- (010)-oriented AlAuS₂ surface (No. 13), 7.1 Å film: HSE06 hybrid DFT γ_surf 0.1 J/m2
- YAlN2 (Pna21), (010) surface, 14.0 Å film: DFT (PBEsol) electron affinity χ 1.8 eV
- Ru3Rh2CoAl6 (Immm): HSE06 hybrid DFT computed bandgap 0.0 eV
- Sc2Cu2Sn (P4/mbm), (100) surface, 3.5 Å film: N12 γ_surf 1.5 J/m2
- VAu₃Se₄ (No. 215), point defect Cl_Se, 1 in 16: AM05 (remark: doubtful: it includes the strain energy of another functional's geometry) substitutional energy 0.0 eV
- Mn₂GeSe₄ (No. 121): DFT (PBEsol) (remark: not the ground state) formation enthalpy -0.2 eV atom⁻¹
- (100)-oriented MoTiNb₂C₄ surface (No. 119), 8.8 Å film: r2SCAN+D3(BJ)-ATM γ_surf 1.7 J/m2
- Co₃FeMn₂Sc₂C₂ (No. 69): DFT (PBEsol) (remark: doubtful) magnetocrystalline anisotropy K per atom (K > 0 for an easy axis) -0.121 meV/atom, magnetocrystalline anisotropy energy per unit volume (positive values favor an easy axis) -1.762 MJ/m³
- (100)-oriented WTi₂B₂ surface (No. 127), 9.0 Å film: r2SCAN+D3(BJ)-ATM DOS within ~0.2 eV of EF 0.542 states/eV per atom
- ordered Sn₀.₃₁₂₅Ge₀.₃₁₂₅Si₀.₃₇₅ (No. 156), point defect Sb_Ge (site 5 of 5), 1 in 15: r2SCAN meta-GGA unit-cell parameter a 4.152 Å, length of lattice vector c 27.44 Å, mean dopant-site bond length (CN = 4) 2.727 Å, relative change in volume per atom 1.124 %
- OsLi₂Cl₆ (No. 148), 2D slab, 1 layer: HSE06 hybrid DFT (remark: doubtful) electron affinity χ 5.8 eV
- NbIr3 (Pm-3m), (311) surface, 7.0 Å film: r2SCAN meta-GGA average nearest-neighbor distance ⟨dNN⟩ 2.625 Å, z_max − z_min of the slab's atomic positions 5.565 Å, minimum nearest-neighbour distance 2.608 Å